Simulation summary

Compound & Symmetry & Case & Theory & Result \\
\hline
Ir3CdB4 & P63/m & - & PBEsol & crystal density 14.05 g cm⁻³; D(E$_{F}$) 0.32 per eV per atom \\
hexagonal FGT & P6$_{3}$/mmc, #194 & - & r2SCAN+rVV10 & formation enthalpy -0.1 eV per atom \\
tetragonal SrPt$_{2}$Cd$_{2}$ & P4/mmm, #123 & - & r2SCAN & phonon-limited resistivity at room temperature along the most conductive direction (r2SCAN) 10.83 uOhm cm; ρ$_{max}$/ρ$_{min}$ over crystal directions in r2SCAN 1.11; r2SCAN electron-phonon resistivity at 77 K in the Ziman approximation 2.39 uOhm cm; temperature coefficient of resistivity (TCR) due to electron-phonon scattering at room temperature, calculated with r2SCAN 0.343 % per K; electron mean free time in the Drude model at room temperature 17.4 fs; intraband plasma energy at the r2SCAN level 5.01 eV \\
rhombohedral Nb$_{6}$V$_{7}$ & R$\bar{3}$m, #166 & - & PBE & net transport spin polarization along the majority-spin direction 0.0 % \\
monoclinic Ba$_{2}$CaTaO$_{5}$(OH) & Cm, #8 & - & r2SCAN & ε$_{elec}$ from r2SCAN 3.83 \\
LaCrO3 & Pnma & - & r2SCAN & total magnetic moment per atom 0.0 μB/atom \\
hexagonal ThAg$_{2}$As$_{2}$ & P6$_{3}$/mmc, #194 & - & HSE06 & calculated energy gap 0.0 eV \\
orthorhombic LiGaAl & Cmmm, #65 & - & anisotropic Eliashberg theory in PBEsol & anisotropic Eliashberg T$_{c}$ 1.5 K \\
orthorhombic BaPd$_{2}$Ge & Pmmn, #59 & - & PBEsol & line resistivity at 8 nm linewidth and 300 K (square cross-section) 23.5 uOhm cm \\
tetragonal LuPaO$_{4}$ & P4/mmm, #123 & temperature: 300 & Boltzmann equation in r2SCAN & lattice thermal conductivity (κ$_{xx}$ + κ$_{yy}$ + κ$_{zz}$)/3 at room temperature in r2SCAN 10.4 W/mK \\
tetragonal ScTaSn & I4/mmm, #139 & - & r2SCAN & average volume per atom 21 Å³ per atom \\
rhombohedral La2OsI2 & R-3m, #166 & - & vdW-DF3-opt2 & formation enthalpy -0.8 eV per atom \\